First-principles data

Compound, Symmetry, Case, Method, Remark, Result
HfZrO4, Pc, "S-for-O substitution, on the O sublattice with 2 Hf and 1 Zr neighbours, average bond length 2.11 Å, total magnetization 1 μB for q = +3 and 0 μB for q = +2, in a metastable structure at q = +2", DD-r2SCAN, one charge is never the lowest (negative U); such values missed their lab check, "E_rel (q = +3, from the q = +2 geometry) 1.20 eV; electron–phonon coupling strength (Huang–Rhys factor) in charge state +3, from the geometry of charge state +2 33; effective vibrational energy ħΩ of the charge +3 state along the +3/+2 configuration coordinate 31 meV; E_rel (q = +2, from the q = +3 geometry) 1.74 eV; electron–phonon coupling strength (Huang–Rhys factor) in charge state +2, from the geometry of charge state +3 47; effective vibrational energy ħΩ of the charge +2 state along the +3/+2 configuration coordinate 33 meV"
"amorphous mixed oxide of indium, gallium and zinc in the atomic proportions 1:4:1", -, "Ga atom (bonded to 4 O; 3.14 Å from the defect) at an O vacancy holding one H (charge -1; as H on metal; the missing O was bonded to 1 In and 3 Ga; nearest metals Ga at 1.8 Å, Ga at 2.0 Å, In at 2.5 Å, Ga at 2.5 Å and Ga at 3.1 Å)", HSE06 on r2SCAN geometries, "such values missed their lab check; a learned potential made the glass; metals trap two of the electrons, and in HSE06 such forms are almost never as stable as charge +1", ⁷¹Ga quadrupole coupling C_Q (eQV_zz/h) 23.4 MHz
gas-phase dissociative electron attachment e⁻ + CuF(hfac) → Cu(hfac) + F⁻, -, hfac: hexafluoroacetylacetonato, B2GP-PLYP-D3(BJ)//ωB97X-D3(BJ), not checked against measurements, thermochemical threshold at 0 K -0.26 eV
hexagonal La2O3, P-3m1, "N on O's site next to Si on La's site, charge -2, on the O site with 6 La at 2.73 Å, atom: Si with 2 O at 1.76 Å, 1 N at 1.81 Å and 4 La at 3.20 to 3.25 Å, part of the defect", r2SCAN, -, Si Bader charge q (ground state) 1.78 e
"amorphous mixed oxide of indium, gallium and zinc in the atomic proportions 1:2:1", -, "H atom (neighbours In at 1.79 Å (which has 5 O), Ga at 2.02 Å (5 O), Zn at 2.04 Å (4 O); nearest O at 2.37 and 2.41 Å) at an O vacancy with one H 3.8 Å away (charge 0; as H on metal; the missing O was bonded to 1 In and 2 Ga; the metals nearest to the vacant site are In at 1.5 Å, Ga at 1.8 Å, Zn at 2.3 Å, Ga at 2.8 Å and Zn at 3.7 Å)", r2SCAN, a learned potential made the glass; this form is never the stable one in HSE06, s-orbital spin population in the atom's PAW sphere 0.006 electrons
c-BN, -, "defect pair of a Si-for-B substitution and a N vacancy, ground-state configuration in each charge state", DD-r2SCAN, not checked against measurements, "P_min (q = +1, E_F at VBM), lowest principal value of the elastic dipole tensor P_ij (P > 0 for expansion) -6.7 eV; intermediate principal value of the elastic dipole tensor (positive = expansive) for charge state +1, Fermi level at the VBM 15.6 eV; most positive principal value of the elastic dipole tensor for charge state +1, Fermi level pinned at the VBM (positive for an expansive defect) 19.8 eV"
nitrogen on the oxygen site near the interface of a-HfO2 on a-In3GaZn2O8, -, "a-HfO2 side, 0.5 Å from interface 1, local coordination 2 Hf + 1 In + 1 Zn", HSE06, one site in one model; includes a wider rearrangement of the stack; not converged with the cell's size; this method missed its lab check; includes rebonding, "offset ΔQ of the potential energy minima in the configuration coordinate diagram, +4/-1 36.7 amu^½ Å"
clean gold (111) surface, -, "ordered monolayer of the phosphonic acid C6H2F5O3P (R-PO(OH)2 → RPO3H* + ½ H2, R = pentafluorophenyl)", r2SCAN+rVV10 on rev-vdW-DF2 geometries, this kind of calculation missed its lab check; without the herringbone reconstruction, "grafting density giving the lowest per-molecule energy (of 2.75, 3.43 and 3.92) 3.92 molecules/nm²"
"elementary step *SiH3Br → *SiH2Br + *H on the Si/Ti-terminated (131) facet of TiSi2 (C54 structure, a < b < c)", -, -, RPBE//rev-vdW-DF2, it probably has a faster way to split, "forward barrier E_a,fwd, referenced to the adsorbed reactant 0.02 eV; transition-state energy relative to the gas-phase reactant -0.75 eV"
addition channel of the gas-phase WOF4 + Si2H6 reaction leading to W(SiH3O)(SiH3)F4, -, -, PBE0-D3(BJ)//ωB97X-D3(BJ), not checked against measurements, reaction enthalpy ΔH_r (298 K) 12.8 kJ mol⁻¹
the reaction CH3CH(C)NCHCNC(CH)CH2* → CH3CH(C)NCHCNCCH2* + CH* on Ni(111), -, -, harmonic transition-state theory on optB88-vdW//rev-vdW-DF2, the same calculation in rev-vdW-DF2 missed its lab check on barriers, "log10 of the forward rate constant in s⁻¹ at 200 °C 8.4; log10 of the forward rate constant in s⁻¹ at 300 °C 9.2; log10 of the forward rate constant in s⁻¹ at 400 °C 9.8; log10 k_b (s⁻¹ per site, unit coverages) at 300 °C 9.8"
reaction Mo((CH3)3CN)2Cl2* + H* → Mo((CH3)3CN)2Cl* + HCl* on Mo(110) precovered with 11.4 H per nm², -, slab cell with a surface area of 1.75 nm², rev-vdW-DF2, "this method missed its lab check on clean surfaces' barriers; only an estimate, as no saddle converged", E_a relative to separately adsorbed reactants 2.75 eV
"monolayer of MoS2, then modified (S replaced by 2 O: 5.7 per nm²)", -, "recoil ejection of SO2 from the surface, kick along the outward normal to the group SO2 as a whole, which has 2 S-O bonds to the surface and whose S lies 0.71 Å below the highest atom, 1.40 nm² cell at 0 K", HSE06 on r2SCAN geometries, not checked against measurements, frozen-fragment dissociation energy for loss of neutral SO2 4.49 eV
MgO, Fm-3m, "Mn on Mg's site, charge +2, 3 unpaired electrons", HSE06 (partly with r2SCAN force constants) + T-matrix, not checked against measurements; the defect's scattering is probably a little low; a charged defect's resonance can depend on the cell's size; leaves out scattering by the defect's spin or reorientation, "lowest resonant phonon-scattering frequency, sharp or broad, from the scattering phase shifts 11 THz"
the reaction CHCHNH* → CHCHN* + H* on Co/Si-terminated CoSi2(110), -, -, harmonic transition-state theory on r2SCAN+rVV10//rev-vdW-DF2, the same calculation in rev-vdW-DF2 missed its lab check on barriers, "log10 of the forward rate constant in s⁻¹ at 200 °C -0.6; log10 of the forward rate constant in s⁻¹ at 300 °C 1.8; log10 of the forward rate constant in s⁻¹ at 400 °C 3.5; log10 k_b (s⁻¹ per site, unit coverages) at 300 °C 3.1"
cubic diamond (C), -, "substitutional Ni impurity, charge -1, spin 3/2, about Td symmetry, nucleus: C with 4 C at 1.50 to 1.55 Å, 2.56 Å from the atom with the most spin, mean of 12 alike", r2SCAN on HSE06 geometries, -, net unpaired spin inside the atomic Voronoi polyhedron 0.009 electrons
clean rhenium (0001) surface, -, "ordered monolayer of the thiol C4H10S (R-SH → RS* + ½ H2, R = butyl), 5.08 × 10¹⁴ molecules/cm², 1 per cell", r2SCAN+rVV10 on rev-vdW-DF2 geometries, not checked against measurements, "ΔE_rxn per molecule (vs uncoated surface + gas, negative if favourable) -2.34 eV; Φ_bare 5.16 eV"
reaction Al(CH3CH(CH2)CH3)3* → Al(CH3CH(CH2)CH3)2* + CH3CH(CH2)CH3* on Al/Ni-terminated NiAl(110) precovered with 2.4 Me-amd per nm², -, "1.64 nm² cell, Me-amd: N,N'-dimethylacetamidinate", harmonic transition-state theory on rev-vdW-DF2, "this method missed its lab check on clean surfaces' barriers; the layer rearranges into a higher form than its reference, and a lower one may exist; any barrier to entering the layer is left out; may be too fast, as any rise to the separated fragments isn't counted", "log10 of the reactive sticking probability at 300 °C, assuming no blocking by the layer -9.8"
a-Ga-Zn-O (cation ratio Ga:Zn = 1:5), -, "O atom (bonded to 5 Zn at 1.95 to 2.27 Å), no defects, quench #7", HSE06 on r2SCAN geometries, "such values missed their lab check; a learned potential made the glass; the sign means little, as η is near 1", oxygen-17 quadrupolar coupling C_Q -3.32 MHz
GaN, -, "defect pair of a B-for-Ga substitution and a Sc-for-Ga substitution, charge +1, Cs symmetry, local vibrational mode: the 7th highest of 8, in a phonon gap", r2SCAN, "its lab check passed, but had no case like this", harmonic vibrational frequency shift on substituting ¹⁰B for the defect's ¹¹B 3.7 cm⁻¹; ν_harm(¹⁵N) − ν_harm(¹⁴N) for substitution of one N at a distance of 1.49 Å from the defect B -5.2 cm⁻¹
adsorbed CH3OH → adsorbed CH2OH + adsorbed H on Ru(0001) bearing 3.1 Me-amd ligands per nm², -, "1.59 nm² cell, Me-amd: N,N'-dimethylacetamidinate", RPBE//rev-vdW-DF2, "the reactant is unbound in this method, so this means little", "forward barrier E_a,fwd, referenced to the adsorbed reactant 1.83 eV"
hydroxylated α-Al2O3(0001) (15.3 bridging OH/nm²), -, "ordered monolayer of the silanetriol C6H3F5O3Si (O-H* + R-Si(OH)3 → O-Si(OH)2R* + H2O, R = pentafluorophenyl), 2.56 × 10¹⁴ molecules/cm², 1 per cell", r2SCAN+rVV10 on rev-vdW-DF2 geometries, not checked against measurements; the silanes aren't cross-linked, "ΔE_rxn per molecule (vs uncoated surface + gas, negative if favourable) -0.66 eV"
PbZr0.5Ti0.5O3(001) thin-film capacitor (polar tetragonal P4mm phase) with O-terminated RuO2(101) electrodes at zero bias (short circuit), -, "11 cation planes thick, ending in (Zr,Ti)O2, ordered alloy, rutile RuO2 strained to fit the film, abrupt single-domain model", r2SCAN+rVV10, not checked against measurements; the electrode is strained by up to 5.5%; an electrode reconstructed, out-of-plane polarisation at the film centre normalised to the bulk value 78 %
an Al vacancy near the interface of Si3N4 on the polar faces of Al0.25Ga0.75N, -, "5.8 Å into the Al0.25Ga0.75N from interface 1, the metal face, (0001), of Al0.25Ga0.75N against Si3N4, at a site bonded to 4 N", HSE06, one site in one model; a metastable level; the defect moves or rebonds away from this site; this method missed its lab check, "vertical charge transition level above the Al0.25Ga0.75N VBM (charge +3 → +2) 2.27 eV; reorganization energy in the final charge state, q = +3 → +2 1.00 eV; vertical charge transition level above the Al0.25Ga0.75N VBM (charge +2 → +3) 0.32 eV; reorganization energy in the final charge state, q = +2 → +3 0.95 eV; offset ΔQ of the potential energy minima in the configuration coordinate diagram, +3/+2 4.1 amu^½ Å"
Mo2N, I41/amd, "isolated [110] nanowire with a diameter of 0.48 nm, made, 9 atoms per unit cell, composition Mo6N3", r2SCAN, "this method missed its lab check on elements' work functions; partly reconstructed from the ideal cut; magnetic here, unlike the bulk, perhaps spuriously; counted from a Fermi level inside its gap", work function 3.83 eV
interstitial O near the interfaces of the Hf0.5Zr0.5O2/SiO2 stack on Si(001), -, "1.7 Å into the amorphous Hf0.5Zr0.5O2 from interface 2, the first interface of SiO2 with Hf0.5Zr0.5O2, bonded to 1 Si + 1 Zr at charge -2, Fermi level at the VBM of Si, against O2 molecules", r2SCAN, one site in one model; the defect moves or rebonds away from this site; not checked against measurements, formation energy of the -2 charge state -2.83 eV
interstitial H near the interface of orthorhombic Hf0.5Zr0.5O2(100) on amorphous Al2O3, -, "5.4 Å into the amorphous Al2O3 from interface 2, bonded to 1 O at charge +1, bonded to 2 Al at charge -1", HSE06, one site in one model; one charge is only metastable; this method missed its lab check, "trap energy above the o-Hf0.5Zr0.5O2 valence band maximum, +1/0 transition 5.62 eV; E_C − ε(+1/0) for orthorhombic Hf0.5Zr0.5O2 -0.06 eV; ε(+1/0) − E_VBM, a-Al2O3 5.34 eV; separation between the amorphous Al2O3 conduction-band edge and the +1/0 trap level, E_C − E_t 0.09 eV"
polar orthorhombic (Pca21) ZrO2 with Sc on 12.5% of the cation sites and Mo on 6.25% of the cation sites, -, "stress-free, one quasi-random Zr26Sc4Mo2O64 cell, uniform polarization reversal through the tetragonal structure", r2SCAN+rVV10, -, average anion displacement relative to the cations 0.528 Å; effective anion charge averaged over the switching path -1.95 e
gas-phase silylation NbH3Cp2 + SiH4 → NbH2(SiH3)Cp2 + H2, -, -, transition-state theory with Eckart tunneling on PBE0-D3(BJ)//ωB97X-D3(BJ), not checked against measurements; a lower saddle may exist, log₁₀[k_∞(100 °C)/(cm³ molec⁻¹ s⁻¹)] -39.4; log₁₀[k_∞(200 °C)/(cm³ molec⁻¹ s⁻¹)] -33.9; log₁₀[k_∞(300 °C)/(cm³ molec⁻¹ s⁻¹)] -30.3; log₁₀[k_∞(400 °C)/(cm³ molec⁻¹ s⁻¹)] -27.7
supported Zn_2 cluster on bare β-phase Si3N4(0001), -, lowest-energy flat-lying configuration, r2SCAN+rVV10, "the surface is metastable, as it has a lower form; the flat form isn't level", "smallest Zn-Zn separation within the cluster 3.00 Å; closest contact with a surface N atom 1.99 Å; Bader net charge on the supported cluster (positive = electron-deficient) 1.61 e; Hirshfeld-partitioned net spin moment on the supported cluster 0.1 Bohr magnetons; metal–support adhesion energy of the whole cluster, with the free cluster held in its adsorbed shape (positive if bound) 3.58 eV"
"hydroxylated monoclinic ZrO2(-111), with 2.3 terminal OH, 2.3 bridging OH and 2.3 H2O per nm²", -, "reaction O-H* + TiCl4 → O-TiCl3* + HCl (first ligand exchange), 1.33 nm² cell", r2SCAN+rVV10, not checked against measurements; other bonds change too, "E_rxn (non-interacting reactants to non-interacting products) -1.36 eV; reaction energy ΔE from non-interacting reactants to adsorbed products, desorption not included -1.86 eV; desorption energy of the gaseous byproduct 0.50 eV"
rutile SnO2, P42/mnm, "As-for-O substitution, charge state +3, off-site As (interstitial–vacancy-like), free-carrier scattering neglected, defect concentration 1×10²⁰ cm⁻³, directionally averaged", r2SCAN + T-matrix and Boltzmann transport, this method missed its lab check on dopants that give free carriers; the defect's scattering is probably a little low, phonon thermal conductivity at 300 K with defect-induced force-constant changes but no mass difference 22.2 W m-1 K-1